Relaxed structures from a DFT study of an N vacancy near the interface of pseudomorphic Al0.5Ga0.5N on GaN(0001)

They can include metastable forms and reference structures, such as a clean host or a free molecule. Learned potentials proposed many of the starting structures, and made any amorphous part.

A periodic cell (Al80Ga240N319, charge +2, net moment 1 μB), relaxed in HSE06:
639
Lattice="12.7344 11.0283 0 -12.7344 11.0283 0 0 0 25.6158" pbc="T T T"
N 0.002 1.84 0.73
N -4.777 4.594 0.681
N -1.589 4.596 0.728
N 1.591 4.593 0.682
N 4.774 4.595 0.727
N -6.37 7.352 0.681
N -3.182 7.353 0.726
N -0.002 7.35 0.684
N 3.185 7.353 0.73
N 6.363 7.35 0.683
N -11.141 10.112 0.728
N -7.962 10.11 0.684
N -4.775 10.111 0.727
N -1.595 10.108 0.681
N 1.593 10.11 0.727
N 4.772 10.107 0.681
N 7.96 10.11 0.726
N 11.14 10.109 0.682
N -9.554 12.868 0.682
N -6.367 12.868 0.73
N -3.187 12.866 0.682
N 0.001 12.868 0.725
N 3.181 12.865 0.68
N 6.369 12.867 0.725
N 9.549 12.865 0.682
N -4.78 15.622 0.683
N -1.592 15.625 0.725
N 1.589 15.623 0.68
N 4.777 15.625 0.724
N -3.184 18.382 0.726
N -0.003 18.38 0.681
N 3.185 18.383 0.725
Ga -3.191 3.673 1.34
Ga 3.177 3.673 1.347
Ga -4.782 6.43 1.338
Ga 1.585 6.431 1.344
Ga -6.373 9.187 1.34
Ga -0.006 9.189 1.34
Ga 6.361 9.188 1.339
Ga -7.965 11.944 1.344
Ga -1.597 11.945 1.338
Ga 4.769 11.946 1.337
Ga 11.135 11.944 1.342
Ga -3.189 14.702 1.339
Ga 0.005 14.708 1.35
Ga 3.178 14.702 1.336
Ga -4.781 17.459 1.341
Ga 1.586 17.458 1.337
Ga -0.007 20.215 1.34
Ga 0.004 3.679 1.357
Ga -1.589 6.437 1.355
Ga 4.78 6.437 1.357
Ga -9.547 9.192 1.354
Ga -3.179 9.193 1.352
Ga 3.188 9.196 1.354
Ga 9.554 9.193 1.352
Ga -11.138 11.95 1.357
Ga -4.769 11.95 1.355
Ga 1.596 11.952 1.351
Ga 7.962 11.95 1.351
Ga -6.362 14.708 1.357
Ga 6.371 14.708 1.35
Ga -1.587 17.464 1.351
Ga 4.779 17.464 1.35
N -3.186 3.675 3.297
N 0.002 3.678 3.308
N 3.181 3.675 3.302
N -4.778 6.433 3.296
N -1.591 6.434 3.307
N 1.589 6.431 3.3
N 4.776 6.433 3.308
N -9.55 9.192 3.306
N -6.37 9.19 3.297
N -3.183 9.192 3.305
N -0.003 9.189 3.297
N 3.185 9.191 3.306
N 6.364 9.189 3.297
N 9.552 9.192 3.305
N -11.141 11.949 3.308
N -7.963 11.947 3.3
N -4.775 11.949 3.307
N -1.595 11.946 3.296
N 1.593 11.948 3.304
N 4.773 11.946 3.295
N 7.96 11.948 3.304
N 11.141 11.947 3.299
N -6.367 14.706 3.308
N -3.187 14.704 3.297
N 0.001 14.706 3.303
N 3.181 14.704 3.294
N 6.368 14.706 3.303
N -4.779 17.46 3.298
N -1.591 17.463 3.304
N 1.589 17.461 3.295
N 4.776 17.463 3.303
N -0.002 20.218 3.297
Ga -0.002 1.838 3.937
Ga -4.776 4.596 3.936
Ga -1.594 4.595 3.936
Ga 1.591 4.596 3.943
Ga 4.774 4.595 3.94
Ga -6.368 7.353 3.936
Ga -3.186 7.352 3.934
Ga 0 7.354 3.939
Ga 3.182 7.352 3.937
Ga 6.367 7.354 3.939
Ga -11.145 10.108 3.936
Ga -7.959 10.11 3.939
Ga -4.777 10.109 3.934
Ga -1.592 10.11 3.937
Ga 1.59 10.11 3.934
Ga 4.776 10.111 3.937
Ga 7.957 10.109 3.933
Ga 11.142 10.11 3.938
Ga -9.551 12.867 3.943
Ga -6.369 12.866 3.937
Ga -3.183 12.867 3.937
Ga -0.002 12.866 3.932
Ga 3.184 12.868 3.935
Ga 6.365 12.866 3.932
Ga 9.55 12.867 3.938
Ga -4.775 15.624 3.939
Ga -1.593 15.623 3.933
Ga 1.592 15.624 3.935
Ga 4.773 15.623 3.931
Ga -3.185 18.38 3.934
Ga 0 18.381 3.936
Ga 3.182 18.379 3.933
N -0.001 1.838 5.896
N -4.776 4.596 5.893
N -1.593 4.595 5.895
N 1.591 4.595 5.9
N 4.773 4.595 5.898
N -6.368 7.353 5.893
N -3.185 7.352 5.892
N 0 7.352 5.896
N 3.182 7.352 5.896
N 6.366 7.352 5.896
N -11.144 10.11 5.894
N -7.96 10.11 5.896
N -4.777 10.109 5.893
N -1.593 10.11 5.894
N 1.59 10.109 5.892
N 4.775 10.11 5.894
N 7.958 10.109 5.892
N 11.142 10.11 5.895
N -9.552 12.867 5.9
N -6.369 12.867 5.896
N -3.185 12.867 5.894
N -0.001 12.866 5.89
N 3.183 12.867 5.892
N 6.366 12.866 5.891
N 9.55 12.867 5.894
N -4.777 15.624 5.896
N -1.593 15.623 5.891
N 1.591 15.624 5.892
N 4.774 15.623 5.89
N -3.185 18.38 5.892
N -0.001 18.381 5.893
N 3.182 18.381 5.891
Ga -3.185 3.676 6.525
Ga -0.002 3.676 6.529
Ga 3.183 3.676 6.531
Ga -4.777 6.433 6.524
Ga -1.594 6.433 6.526
Ga 1.591 6.434 6.529
Ga 4.774 6.434 6.529
Ga -9.552 9.189 6.525
Ga -6.368 9.19 6.525
Ga -3.185 9.19 6.525
Ga -0.001 9.192 6.525
Ga 3.182 9.191 6.525
Ga 6.367 9.192 6.525
Ga 9.549 9.19 6.525
Ga -11.144 11.947 6.529
Ga -7.96 11.947 6.529
Ga -4.776 11.947 6.525
Ga -1.592 11.948 6.524
Ga 1.591 11.948 6.523
Ga 4.774 11.948 6.524
Ga 7.957 11.947 6.524
Ga 11.141 11.947 6.526
Ga -6.368 14.704 6.528
Ga -3.183 14.705 6.525
Ga -0.001 14.704 6.523
Ga 3.183 14.705 6.523
Ga 6.365 14.704 6.523
Ga -4.775 17.462 6.526
Ga -1.593 17.461 6.524
Ga 1.591 17.461 6.524
Ga 4.774 17.461 6.524
Ga -0.001 20.218 6.525
N -3.185 3.676 8.484
N -0.001 3.677 8.492
N 3.183 3.676 8.493
N -4.776 6.433 8.483
N -1.594 6.433 8.487
N 1.591 6.433 8.49
N 4.774 6.433 8.492
N -9.552 9.19 8.487
N -6.368 9.19 8.484
N -3.185 9.19 8.486
N -0.001 9.191 8.484
N 3.182 9.191 8.487
N 6.366 9.191 8.484
N 9.549 9.19 8.486
N -11.143 11.947 8.492
N -7.961 11.948 8.49
N -4.777 11.947 8.487
N -1.593 11.948 8.483
N 1.59 11.948 8.484
N 4.774 11.948 8.482
N 7.957 11.947 8.485
N 11.142 11.948 8.485
N -6.369 14.705 8.492
N -3.184 14.705 8.483
N -0.001 14.704 8.484
N 3.183 14.705 8.481
N 6.366 14.704 8.484
N -4.776 17.462 8.485
N -1.593 17.461 8.485
N 1.591 17.461 8.482
N 4.774 17.461 8.484
N -0.001 20.219 8.484
Ga -0.004 1.837 9.117
Ga -4.777 4.596 9.112
Ga -1.597 4.595 9.116
Ga 1.591 4.596 9.118
Ga 4.774 4.595 9.12
Ga -6.368 7.352 9.112
Ga -3.187 7.352 9.115
Ga -0.002 7.355 9.113
Ga 3.181 7.354 9.116
Ga 6.369 7.355 9.113
Ga -11.145 10.106 9.116
Ga -7.959 10.107 9.113
Ga -4.777 10.108 9.115
Ga -1.592 10.111 9.112
Ga 1.589 10.111 9.115
Ga 4.776 10.112 9.112
Ga 7.957 10.11 9.115
Ga 11.142 10.109 9.113
Ga -9.551 12.866 9.118
Ga -6.368 12.864 9.116
Ga -3.182 12.867 9.112
Ga -0.002 12.866 9.114
Ga 3.183 12.868 9.112
Ga 6.364 12.866 9.114
Ga 9.549 12.867 9.113
Ga -4.773 15.625 9.113
Ga -1.593 15.623 9.114
Ga 1.592 15.624 9.111
Ga 4.773 15.622 9.114
Ga -3.185 18.38 9.115
Ga 0 18.38 9.112
Ga 3.181 18.378 9.115
N -0.005 1.836 11.083
N -4.775 4.596 11.072
N -1.597 4.594 11.081
N 1.593 4.596 11.087
N 4.771 4.594 11.092
N -6.367 7.352 11.072
N -3.188 7.351 11.078
N -0.001 7.355 11.075
N 3.179 7.353 11.082
N 6.37 7.355 11.075
N -11.146 10.106 11.081
N -7.958 10.108 11.075
N -4.779 10.107 11.079
N -1.592 10.111 11.072
N 1.588 10.109 11.078
N 4.777 10.112 11.073
N 7.956 10.109 11.078
N 11.144 10.11 11.074
N -9.55 12.868 11.087
N -6.37 12.864 11.082
N -3.182 12.868 11.073
N -0.004 12.865 11.077
N 3.184 12.868 11.071
N 6.363 12.865 11.077
N 9.551 12.868 11.073
N -4.772 15.626 11.074
N -1.595 15.622 11.077
N 1.593 15.624 11.071
N 4.771 15.622 11.076
N -3.187 18.379 11.079
N 0.001 18.381 11.072
N 3.18 18.378 11.078
Ga -3.191 3.674 11.71
Ga -0.007 3.676 11.697
Ga 3.179 3.675 11.71
Ga -4.78 6.431 11.71
Ga -1.594 6.436 11.699
Ga 1.586 6.44 11.706
Ga 4.778 6.443 11.694
Ga -9.55 9.187 11.7
Ga -6.369 9.185 11.71
Ga -3.183 9.191 11.699
Ga -0.004 9.193 11.71
Ga 3.184 9.198 11.698
Ga 6.364 9.193 11.71
Ga 9.551 9.191 11.7
Ga -11.147 11.943 11.697
Ga -7.957 11.94 11.706
Ga -4.77 11.946 11.698
Ga -1.594 11.947 11.71
Ga 4.771 11.949 11.71
Ga 7.958 11.949 11.699
Ga 11.135 11.944 11.71
Ga 1.593 11.951 11.699
Ga -6.359 14.703 11.694
Ga -3.183 14.703 11.71
Ga 0.002 14.706 11.699
Ga 3.18 14.703 11.71
Ga 6.366 14.705 11.699
Ga -4.776 17.462 11.71
Ga -1.59 17.462 11.699
Ga 1.588 17.458 11.71
Ga 4.776 17.46 11.699
Ga -0.005 20.214 11.71
N -3.216 3.659 13.683
N 0.024 3.693 13.663
N 3.153 3.659 13.717
N -4.806 6.415 13.681
N 1.558 6.423 13.686
N -1.563 6.452 13.66
N 4.807 6.459 13.661
N -9.521 9.206 13.66
N -6.396 9.17 13.682
N -3.154 9.208 13.658
N -0.032 9.176 13.682
N 3.213 9.211 13.659
N 6.336 9.176 13.682
N 9.58 9.208 13.658
N -7.986 11.925 13.686
N -1.622 11.931 13.681
N 4.744 11.931 13.681
N 11.111 11.93 13.684
N -11.117 11.96 13.663
N -4.744 11.964 13.659
N 1.622 11.967 13.657
N 7.988 11.966 13.658
N -6.33 14.72 13.661
N -3.212 14.687 13.682
N 0.031 14.722 13.657
N 3.152 14.687 13.68
N 6.396 14.722 13.657
N -4.806 17.445 13.684
N 1.561 17.443 13.681
N -1.563 17.479 13.658
N 4.805 17.478 13.657
N -0.032 20.199 13.683
Al 1.569 4.608 14.228
Ga 4.803 4.612 14.229
Al -9.552 12.841 14.229
Ga -0.006 1.835 14.267
Al -4.782 4.594 14.257
Ga -1.602 4.6 14.269
Al -6.369 7.347 14.257
Ga -3.186 7.355 14.27
Al -0.01 7.361 14.255
Ga 3.184 7.365 14.265
Al 6.373 7.361 14.257
Ga -11.143 10.099 14.269
Al -7.958 10.097 14.255
Ga -4.772 10.108 14.27
Al -1.595 10.112 14.257
Ga 1.592 10.117 14.27
Al 4.774 10.114 14.258
Ga 7.962 10.114 14.27
Al 11.139 10.107 14.258
Ga -6.358 12.862 14.265
Al -3.182 12.866 14.257
Ga 0.002 12.869 14.271
Al 3.182 12.868 14.258
Ga 6.367 12.869 14.271
Al 9.545 12.865 14.257
Al -4.766 15.626 14.256
Ga -1.586 15.625 14.27
Al 1.591 15.622 14.258
Ga 4.776 15.623 14.271
Ga -3.179 18.383 14.27
Al -0.002 18.376 14.257
Ga 3.185 18.376 14.271
N 0.03 1.856 16.237
N -4.81 4.576 16.156
N -1.564 4.613 16.235
N 1.552 4.586 16.167
N 4.812 4.618 16.239
N -6.4 7.33 16.156
N -0.036 7.337 16.158
N 6.335 7.335 16.159
N -3.157 7.369 16.233
N 3.21 7.371 16.235
N -11.114 10.125 16.235
N -7.991 10.086 16.158
N -4.748 10.126 16.233
N -1.627 10.093 16.156
N 1.619 10.128 16.233
N 4.742 10.092 16.157
N 7.988 10.127 16.232
N 11.11 10.091 16.158
N -9.58 12.838 16.167
N -3.217 12.848 16.157
N 3.151 12.849 16.157
N 9.519 12.847 16.158
N -6.339 12.882 16.235
N 0.028 12.884 16.232
N 6.395 12.883 16.232
N -4.807 15.606 16.159
N -1.563 15.64 16.232
N 1.559 15.605 16.157
N 4.803 15.639 16.232
N -3.156 18.397 16.233
N -0.033 18.36 16.157
N 3.211 18.396 16.233
Ga 3.183 3.676 16.528
Ga -3.202 3.669 16.792
Al -0.013 3.672 16.784
Ga -4.786 6.425 16.797
Al -1.594 6.44 16.791
Ga 1.577 6.458 16.783
Al 4.781 6.458 16.781
Al -9.547 9.185 16.791
Ga -6.369 9.175 16.793
Al -3.178 9.194 16.793
Ga -0.013 9.199 16.793
Al 3.188 9.206 16.793
Ga 6.359 9.196 16.794
Al 9.553 9.193 16.794
Al -11.154 11.938 16.784
Ga -7.946 11.923 16.783
Al -4.761 11.945 16.793
Ga -1.598 11.945 16.797
Ga 4.765 11.948 16.798
Ga 11.125 11.938 16.797
Al 1.597 11.956 16.794
Al 7.96 11.952 16.794
Al -6.344 14.699 16.781
Ga -3.184 14.698 16.794
Al 0.007 14.708 16.794
Ga 3.174 14.7 16.799
Al 6.368 14.707 16.794
Ga -4.78 17.46 16.795
Al -1.587 17.463 16.793
Ga 1.582 17.453 16.798
Al 4.779 17.46 16.794
Ga -0.015 20.206 16.792
N 0.021 3.691 18.685
N -1.558 6.454 18.692
N 4.806 6.47 18.684
N -9.517 9.209 18.692
N -3.148 9.211 18.69
N 3.216 9.212 18.691
N 9.582 9.211 18.69
N -11.12 11.959 18.685
N -4.741 11.967 18.691
N 1.626 11.97 18.69
N 7.992 11.968 18.69
N -6.321 14.715 18.684
N 0.035 14.725 18.69
N 6.398 14.723 18.69
N -1.562 17.479 18.69
N 4.81 17.48 18.69
N -3.225 3.653 18.756
N -4.805 6.41 18.759
N 1.55 6.447 18.751
N -6.387 9.16 18.756
N -0.035 9.189 18.756
N 6.335 9.182 18.756
N -7.968 11.904 18.751
N -1.624 11.933 18.758
N 4.742 11.932 18.759
N 11.113 11.93 18.761
N -3.209 14.683 18.756
N 3.151 14.687 18.759
N -4.811 17.443 18.76
N 1.558 17.443 18.759
N -0.041 20.193 18.756
Ga -0.009 1.833 19.346
Al -4.793 4.59 19.33
Ga -1.638 4.61 19.335
Al -6.37 7.336 19.33
Ga -3.186 7.362 19.332
Al -0.038 7.394 19.332
Ga 3.189 7.384 19.345
Al 6.386 7.383 19.333
Ga -11.153 10.062 19.335
Al -7.944 10.056 19.332
Ga -4.761 10.109 19.333
Al -1.603 10.117 19.331
Ga 1.599 10.128 19.332
Al 4.769 10.117 19.331
Ga 7.969 10.122 19.332
Al 11.13 10.103 19.331
Ga -6.339 12.857 19.345
Al -3.183 12.863 19.331
Ga 0.009 12.874 19.331
Al 3.177 12.867 19.33
Ga 6.372 12.873 19.331
Al 9.538 12.86 19.331
Al -4.741 15.627 19.333
Ga -1.575 15.627 19.332
Al 1.587 15.618 19.33
Ga 4.781 15.625 19.331
Ga -3.17 18.389 19.332
Al -0.01 18.367 19.33
Ga 3.192 18.371 19.332
Al 1.348 4.739 19.403
Ga 4.98 4.715 19.388
Al -9.55 12.583 19.403
N -4.81 4.574 21.222
N 1.554 4.576 21.218
N -6.402 7.331 21.222
N -0.035 7.332 21.22
N 6.328 7.331 21.219
N -7.995 10.09 21.219
N -1.628 10.09 21.222
N 4.739 10.089 21.222
N 11.107 10.089 21.222
N -9.587 12.844 21.218
N -3.22 12.847 21.222
N 3.148 12.847 21.222
N 9.515 12.846 21.222
N -4.815 15.602 21.219
N 1.556 15.604 21.222
N -0.037 18.361 21.221
N 0.029 1.855 21.294
N -1.56 4.612 21.288
N 4.803 4.612 21.283
N -3.153 7.37 21.291
N 3.212 7.372 21.293
N -11.113 10.129 21.288
N -4.746 10.126 21.291
N 1.621 10.128 21.291
N 7.988 10.127 21.291
N -6.337 12.882 21.293
N 0.029 12.885 21.291
N 6.397 12.884 21.291
N -1.563 15.641 21.291
N 4.805 15.641 21.291
N -3.156 18.397 21.291
N 3.213 18.399 21.291
Ga -3.204 3.667 21.87
Al -0.017 3.667 21.885
Ga 3.171 3.669 21.862
Ga -4.787 6.425 21.867
Al -1.591 6.44 21.87
Ga 1.58 6.458 21.889
Al 4.779 6.462 21.883
Al -9.546 9.187 21.87
Ga -6.371 9.176 21.869
Al -3.177 9.193 21.867
Ga -0.013 9.195 21.869
Al 3.188 9.207 21.87
Ga 6.356 9.193 21.868
Al 9.553 9.193 21.867
Al -11.16 11.938 21.885
Ga -7.944 11.925 21.889
Al -4.76 11.945 21.871
Ga -1.6 11.944 21.866
Ga 4.764 11.946 21.865
Ga 11.12 11.935 21.871
Al 1.597 11.955 21.866
Al 7.96 11.951 21.867
Al -6.342 14.695 21.883
Ga -3.187 14.697 21.868
Al 0.006 14.708 21.866
Ga 3.172 14.699 21.864
Al 6.369 14.707 21.866
Ga -4.783 17.458 21.869
Al -1.587 17.463 21.867
Ga 1.581 17.453 21.865
Al 4.78 17.462 21.866
Ga -0.018 20.206 21.87
N -3.216 3.657 23.822
N 0.036 3.697 23.762
N 3.148 3.656 23.803
N -4.809 6.414 23.821
N 1.558 6.413 23.825
N -1.556 6.453 23.759
N 4.808 6.451 23.761
N -9.516 9.213 23.759
N -6.403 9.172 23.821
N -3.149 9.211 23.759
N -0.035 9.17 23.821
N 3.218 9.209 23.76
N 6.332 9.169 23.82
N 9.585 9.211 23.759
N -7.994 11.929 23.825
N -1.627 11.928 23.82
N 4.741 11.927 23.82
N 11.109 11.928 23.822
N -11.107 11.969 23.762
N -4.742 11.969 23.76
N 1.626 11.967 23.758
N 7.994 11.968 23.759
N -6.336 14.725 23.761
N -3.22 14.686 23.82
N 0.034 14.725 23.758
N 3.149 14.685 23.82
N 6.402 14.725 23.758
N -4.812 17.441 23.82
N 1.557 17.443 23.82
N -1.558 17.483 23.758
N 4.81 17.483 23.758
N -0.034 20.2 23.821
Ga 0.001 1.839 24.404
Al -4.782 4.593 24.402
Ga -1.592 4.601 24.4
Al 1.586 4.593 24.409
Ga 4.78 4.599 24.402
Al -6.372 7.348 24.402
Ga -3.181 7.356 24.395
Al -0.009 7.353 24.408
Ga 3.189 7.362 24.404
Al 6.366 7.352 24.406
Ga -11.138 10.107 24.399
Al -7.964 10.102 24.408
Ga -4.77 10.111 24.396
Al -1.597 10.109 24.402
Ga 1.596 10.116 24.395
Al 4.771 10.11 24.402
Ga 7.964 10.114 24.394
Al 11.137 10.106 24.404
Al -9.556 12.863 24.409
Ga -6.357 12.868 24.404
Al -3.186 12.865 24.403
Ga 0.005 12.871 24.392
Al 3.179 12.865 24.4
Ga 6.371 12.87 24.392
Al 9.544 12.864 24.404
Al -4.777 15.624 24.406
Ga -1.585 15.627 24.393
Al 1.588 15.621 24.399
Ga 4.78 15.626 24.391
Ga -3.177 18.384 24.394
Al -0.004 18.377 24.402
Ga 3.188 18.381 24.393
